[hybrid DFT (HSE06)] cubic scandium(III) oxide (space group Ia-3), magnesium-hydrogen pair (Mg_Sc–H_i), in its lowest form at each charge (remark: not checked against measurements): relaxation volume in charge state 0 = 0.0 Å^3, biaxial strain coefficient of the defect formation energy ((001) plane, tensile positive), lowest value over all orientations, charge state 0 = -30 meV/%, (dE_f/dε_∥)_max over orientations, (001) biaxial strain, tension positive, q = 0 = 45 meV/%, lowest slope of formation energy vs. tensile strain among defect orientations, uniaxial stress along [110], charge 0 = -17 meV/%, maximum ∂E_form/∂ε over orientations, uniaxial tension along [110] with lateral relaxation, charge state 0 = 36 meV/%
[DFT (r2SCAN)] wurtzite AlN (space group P63mc), Ga on Al's site next to interstitial N, charge +3, C1 symmetry, local vibrational mode: the only one, mainly a stretch of N-N (remark: the structure may be metastable in r2SCAN): squared amplitude of the normalized mass-weighted eigenvector on one N atom at a distance of 1.13 Å from the defect N = 0.52, fraction of the mode's kinetic energy localized on the defect's N atom = 0.48, angle between the c axis and the displacement of the defect N atom = 60 °
[ωB97X-D3(BJ)] reactant adduct of the vapor-phase abstraction step RuH2(PF3)4 + Cl → RuH(PF3)4 + HCl, doublet: summed atomic spin populations Σρ_spin of the reactant 1 fragment = 0.63
[DD-PBE0 on HSE06 geometries] 4H-silicon carbide, calcium incorporated on the silicon sublattice (Ca_Si), 4H polytype, charge +1, spin 3/2, on the quasi-cubic site of Si, about Cs symmetry, nucleus: C with 3 Si at 1.85 to 1.86 Å and 1 Ca at 2.25 Å, with the most spin, mean of 2 alike (remark: a state with opposed spins is lower; the ground state is unsure): ¹³C isotropic hyperfine parameter a_iso = 14.7 MHz, dipolar part of the ¹³C hyperfine interaction, (A∥ − A_iso)/2 = 17.3 MHz, net unpaired spin inside the atomic Voronoi polyhedron = 0.544 electrons
[PW6B95-D3(BJ)//ωB97X-D3(BJ)] protonolysis reaction RuCl4(g) + HBr(g) → RuBrCl3(g) + HCl(g) (remark: the same calculation in ωB97M-V missed its lab check on transition metals' reaction enthalpies; a ground state's spin is unsure): ΔHr(T = 298 K) = -20.8 kJ mol⁻¹
[hybrid DFT (HSE06)] N_O near the SiO2/Al0.25Ga0.75N polar-face interfaces, 1.3 Å into the amorphous SiO2 from interface 1, the metal face, (0001), of Al0.25Ga0.75N against SiO2, at a site bonded to 1 Ga + 2 Si (remark: one site in one model; this method missed its lab check): Hubbard U of the defect level, U_eff, with q = 0 as the middle charge state = 1.41 eV
[hybrid DFT (HSE06)] N at the O site near the GaN(0001) interface with Al2O3 on top, 1.1 Å into the amorphous Al2O3 from interface 1, the Ga face, (0001), of GaN against Al2O3, at a site bonded to 2 Al + 1 Ga (remark: one site in one model; the glass itself may hold the carrier; includes a wider rearrangement of the stack; its depth differs with its charge; this method missed its lab check; includes rebonding): total mass-weighted displacement, +2/0 = 9.5 amu^½ Å
[DFT (r2SCAN)] cubic hafnium mononitride (space group Fm-3m), free-standing [111] nanowire (d = 0.43 nm), 10 atoms per repeat, as Hf5N5, in a competing spin state with moments of up to 0.24 μB that sum to 0.67 μB (remark: not checked against measurements; magnetic here, unlike the bulk, perhaps spuriously; not relaxed again in its lowest spin state; another spin state competes; a lower magnetic state may have been missed): ballistic Landauer conductance normalised to wire cross-sectional area (axial current, 300 K) = 0.000 ×10¹⁵ S/m²
[r2SCAN+rVV10] bare Cu(110), etch step CHF3(g) → CHF2 (on 2 Cu) + F (on 2 Cu) (CHF3 breaking its C-F bond), 1.08 nm² cell: interatomic F-C distance in the activated complex (bond cleaved by the reaction) = 2.03 Å, lower-bound estimate of the imaginary harmonic frequency at the transition state = 348 cm⁻¹
[PBEsol on r2SCAN geometries] amorphous Si2N2O with one added Ir atom, mean over cells' lowest sites (remark: not checked against measurements; a learned potential made the glass; the guest binds to a flaw of the glass in some cells; this method may prefer other sites): (0/+) CTL above the VBM = 0.28 eV
[harmonic transition-state theory on optB88-vdW//rev-vdW-DF2] CpIr(COD)* + O* -> CpIr(cyclo[CCH2CH2CHCHCH2CH2CH])* + OH* on iridium(211), cod: 1,5-cyclooctadiene (remark: the same calculation in rev-vdW-DF2 missed its lab check on barriers; the barrier may be far too high, as the path may not begin at the reactant's lowest pose): log10 kb (s⁻¹ per site, unit coverages) at 300 °C = -15.9
[LAK on r2SCAN geometries] amorphous In-Ga-Zn oxide (In:Ga:Zn = 4:1:1), O atom (bonded to 2 In and 1 Ga; 3.16 Å from the defect) at an O vacancy (charge 0; the missing O was bonded to 2 In, 1 Ga and 1 Zn; nearest metals Zn at 1.7 Å, Ga at 1.7 Å, In at 2.4 Å, In at 2.4 Å and Ga at 3.3 Å) (remark: such values missed their lab check; a learned potential made the glass): electric quadrupole coupling constant C_Q of the O-17 nucleus = 4.91 MHz
[RPBE//rev-vdW-DF2] decomposition of surface-bound Al(C2H5)F2 to surface-bound AlF2 and C2H5 on aluminum-terminated Ni2Al3(10-11) (remark: this method puts whole depositions too far uphill): reaction energy E_rxn, non-interacting separate adsorbates = 0.32 eV
[transition-state theory on r2SCAN+rVV10] amorphous Si40C44H60 (SiC:H, [H] = 42 at.%), reaction Si-Si + HBr → Si-Br + H-Si of one molecule with one Si-Si bond, at one 2.31 Å bond picked as typical, with the attacked Si bonded to 1 H, 2 C and 1 Si, and the leaving Si to 2 C and 2 Si at angles of 103°, 113° and 114° to the bond (remark: not checked against measurements; the glass is a bond-switching model; other bonds change too; may be several orders of magnitude too high; the highest of 2 saddles; no tunnelling or back reaction): log₁₀ of the elementary-step rate constant in s⁻¹ once the molecule has reached the bond, at 25 °C = -9.6, log₁₀ k_eff (effective rate per bond in s⁻¹, equilibrium with 1 bar gas, 25 °C) = -24.4
[HSE06 on r2SCAN geometries] amorphous 1:3:6 indium-gallium-zinc oxide, O atom (bonded to 1 Ga and 3 Zn; 3.64 Å from the defect) at interstitial H (charge +1; as a hydroxyl; nearest metals Zn at 2.4 Å, Zn at 2.4 Å, Zn at 2.5 Å, Ga at 2.6 Å and Zn at 2.6 Å) (remark: such values missed their lab check; a learned potential made the glass): electric quadrupole coupling constant C_Q of the O-17 nucleus = -2.66 MHz
[rev-vdW-DF2] incoming Zn atom adsorbed on Ru(0001) with 15.7 Zn per nm² already on the surface, 1.02 nm² cell: Bader net charge Q_ads = 0.06 e, work function shift upon adsorption = -0.31 eV, highest-frequency harmonic mode of the adsorbate = 107 cm⁻¹
[PBEsol on HSE06 geometries] monoclinic hafnium dioxide, niobium-yttrium pair (Nb_Hf–Y_Hf), charge +1, spin 1/2, about C1 symmetry, nucleus: Y with 7 O at 2.16 to 2.37 Å, part of the defect, 2.37 Å from the atom with the most spin: net unpaired spin inside the atomic Voronoi polyhedron = -0.004 electrons
[transition-state theory on RPBE//r2SCAN+rVV10] amorphous Si3N4 with 4.3 F and 4.3 NH per nm², etch step (*N)SiF3 + Cl(g) → *N• + SiClF3(g) (Cl• breaking the last Si-N back bond, from the Si side; once the site has reacted with 2 HF), at a site where one Si atom starts bonded to F at 1.57, F at 1.58, F at 1.58, N at 1.67 Å, 1.16 nm² cell (remark: r2SCAN+rVV10 missed its lab check on barriers; a higher saddle may lie on the way; its edge-sharing tetrahedra may be unusually reactive; one patch of a glass that a learned potential made; one site of one small amorphous model; semilocal DFT tends to lower or remove radicals' barriers; the surface is metastable, as it has a lower form; without the halogen atom's spin-orbit coupling): log10 of the rate per empty site in s⁻¹ for gas-phase reactant at 1 Torr crossing the barrier at 600 °C = 4.0
[r2SCAN+rVV10] in-layer Mo interstitial defect in free-standing ML 2H-WS2 (remark: the same atoms are lower as another defect; such values missed their lab check): (0/+) CTL above the VBM = 0.11 eV, (0/+) CTL below the CBM = 1.86 eV, vacuum-referenced (+1/0) charge transition level = -5.84 eV, (−/0) CTL above the VBM = 2.13 eV, (−/0) CTL below the CBM = -0.16 eV, vacuum-referenced (0/-1) charge transition level = -3.82 eV
[r2SCAN+rVV10] vitreous InGaZnO4, reaction In-O + HF → In-F + H-O of one molecule with one In-O bond, at one 2.12 Å bond picked for a low transition state, with the attacked In bonded to 6 O, and the leaving O to 1 Zn and 2 In at angles of 116° and 138° to the bond, in the product (remark: a learned potential made the glass; other bonds change too; the molecule falls apart with no barrier; the attacked bond doesn't fully break): separation between the In under attack and the departing O = 2.40 Å, distance from the molecule-derived F to the attacked In site = 2.39 Å, distance of the transferred hydrogen atom from the molecule's fluorine atom = 1.66 Å, interatomic distance between the departing O and the migrating H = 0.99 Å
[HSE06 (relaxed in HSE06)] H interstitial in amorphous In-Ga-Zn-O (In:Ga:Zn = 5:1:3) (remark: a learned potential made the glass; the activation energy is too high, to judge by measurements): sample-to-sample standard deviation of the long-range migration barrier out of the deepest site, charge state +1 = 0.18 eV
[ωB97M-V//ωB97X-D3(BJ)] gas-phase ligand exchange between W(CH3)3Br2 and Al(CH3)3 to form W(CH3)4Br and Al(CH3)2Br (remark: not checked against measurements; strong spin-orbit coupling is left out): ΔHr(T = 298 K) = -9.3 kJ mol⁻¹, ΔGr at 1 bar and 100 °C = -11.1 kJ mol⁻¹, ΔGr at 1 bar and 200 °C = -12.5 kJ mol⁻¹, ΔGr at 1 bar and 300 °C = -14.1 kJ mol⁻¹, ΔGr at 1 bar and 400 °C = -15.7 kJ mol⁻¹
[DFT (r2SCAN)] Os (space group P63/mmc), Re on Os's site (remark: not checked against measurements): dissolution energy of Re, referenced to bulk Re = -0.36 eV
[TASK on r2SCAN geometries] GaAlAs2 (space group P-4m2) with 12.5% of the Al atoms replaced by Si (1.4×10²¹ cm⁻³), ordered alloy, periodic array of neutral dopants, at the undoped r2SCAN lattice, no spin-orbit coupling (remark: the same calculation in HSE06 missed its lab check): m*e,opt of the undoped host in the RBA at matched carrier density = 0.382 mₑ, unscreened plasma energy of the undoped host in the rigid-band approximation at the same electron concentration = 2.22 eV
[PW6B95-D3(BJ)//ωB97X-D3(BJ)] post-reactive complex for TaH2(CH3)Cl2 + BH3 → TaH3Cl2 + BH2CH3 (ligand exchange, gas phase), singlet (remark: not checked against measurements): ΔH(298 K) relative to separated reactants = -214.1 kJ mol⁻¹
[ωB97X-D3(BJ)] the gas-phase abstraction RhH(CO)4 + O → Rh(CO)4 + OH: length of the first reactant's rhodium–hydrogen bond undergoing reaction = 1.58 Å, Mayer's bond order for the reacting rhodium-hydrogen bond in the first-listed reactant = 0.78, Hirshfeld atomic charge on rhodium in reactant 1 = 0.16 e
[RPBE on r2SCAN geometries] (111) surface of aluminum, initially bare, with 1.2 hydrogen atoms added per square nanometer, recoil ejection of AlH from the surface, kick along the outward normal to the group AlH as a whole, which has 9 Al-Al and 2 H-Al bonds to the surface and whose Al lies 0.86 Å below the highest atom, 0.83 nm² cell at 0 K (remark: the same calculation in r2SCAN missed its lab check on differences between elements' cohesive energies): rigid separation energy of neutral AlH from the surface (no atoms relaxed) = 2.83 eV
[DFT (r2SCAN)] α-gallia (space group R-3c), beryllium incorporated on the gallium sublattice (Be_Ga): d_min(Be–O), q = -1 = 1.64 Å, Be dopant offset from the lattice site at q = -1 = 0.55 Å
[RPBE ΔSCF on r2SCAN+rVV10 geometries] bare Ta(110) slab, surface Ta atom (bonded to H and 10 Ta; level with the adsorbate-free surface's top heavy atom; one of 2 alike) beside reacted SiH(NMe2)3 (split into C6H18N3Si (on Ta) and H (on Ta)), coverage 0.81 per nm² (remark: its lab check passed, but had no case like this; other products may be lower): EB(Ta 4f7/2) (EF = 0, calibrated to one experimental line) = 22.01 eV, tantalum 4f7/2 core-electron binding energy shift (ΔCEBE) from the same level in the substrate = 0.45 eV
[r2SCAN on HSE06 geometries] HfZrO4 (space group Pc), Ga on Hf's site next to N on O's site, polar orthorhombic phase, Hf and Zr in alternate (001) planes, charge -1, spin 1/2, on the O site with 2 Hf and 1 Zr at a mean 2.11 Å, about C1 symmetry, nucleus: Hf with 6 O at 2.03 to 2.29 Å and 1 N at 2.22 Å, 2.22 Å from the atom with the most spin (remark: this charge is never the stable one; the isotropic part lacks core polarization): A_iso(¹⁷⁷Hf) = -21.7 MHz, axial part (A∥ − A_iso)/2 of the ¹⁷⁷Hf hyperfine tensor = -0.78 MHz
[LAK on r2SCAN geometries] amorphous Ga-Zn oxide (Ga:Zn = 2:1), Zn atom (bonded to 3 O and 1 H; to 4 O without the defect; 1.92 Å from the defect) at an O vacancy holding one H (charge +1; as H on metal; the missing O was bonded to 2 Ga and 1 Zn; nearest metals Ga at 1.9 Å, Zn at 2.0 Å, Ga at 2.5 Å, Ga at 2.5 Å and Zn at 3.5 Å) (remark: such values missed their lab check; a learned potential made the glass; includes a lasting rearrangement of the glass): ⁶⁷Zn quadrupole coupling C_Q (eQV_zz/h) = 42.2 MHz
[rev-vdW-DF2] AlH3(N(CH3)3) adsorbed on Mo(110) precovered with 2.9 (CH3)3CN per nm², 1.75 nm² cell (remark: this method missed its lab check on clean surfaces; it may split as it lands; an adsorbed state may be short-lived; the clean surface's cell may differ in width): adsorption energy penalty vs. the clean surface (positive = weaker binding) = 0.89 eV